DFT results

Calculations on PtCo₈ [#139] with DFT (PBEsol) yield an E_form of 0.00 eV/atom.

With rMS-RPBEl, we obtain for FeCu₄Se₂S₂ [#42] (remark: doubtful: it includes the strain energy of another functional's geometry) an E_form of -0.13 eV/atom.

Calculations on KNa₂Au₃P₂ [#166] with PET-OMAD-S+D3(BJ) (machine-learned potential) yield an E_form of -0.39 eV/atom.

Calculations on SrPdGa₄ [#63] with r2SCAN+SOC yield an E_form of -0.49 eV/atom.

With MACE-MPA-0 (machine-learned potential), we obtain for Ti₅Nb₂ [#15] an E_form of 0.06 eV/atom.

Calculations on ZnIn₄P₄S [#160] with PET-OMAD-S (machine-learned potential) yield an E_form of -0.29 eV/atom.

With SevenNet-l3i5 (machine-learned potential), we obtain for HfV₂SnS₈ [#6] (remark: doubtful: it includes the strain energy of another functional's geometry) an E_form of -0.85 eV/atom.

Calculations on BaCaAu2 [Fm-3m] with PET-MAD-S 1.6 (machine-learned potential) yield an E_form of -0.75 eV/atom.

With OFR2, we obtain for Heusler HfPd2Sn [Fm-3m] (remark: doubtful: it includes the strain energy of another functional's geometry) an E_form of -0.69 eV/atom.

With MACE-MPA-0 (machine-learned potential), we obtain for BaPt₂AsSb [#11] an E_form of -0.83 eV/atom.

Calculations on Sc₄CS₃ [#65] with r2SCAN meta-GGA yield an E_form of -1.91 eV/atom.

Calculations on V₂Pt₃Pd [#65] with DFT (PBEsol) yield an E_form of -0.45 eV/atom.